| Formula | Symmetry | System | Functional | c-axis resistivity–mean free path product [10⁻¹⁶ Ω m²] |
|---|---|---|---|---|
| LiNiP | P4/nmm, no. 129 | keeping the RhNiP lattice | PBEsol | 10.47 |
| CaLu3 | P-6m2 | - | r²SCAN | 47.80 |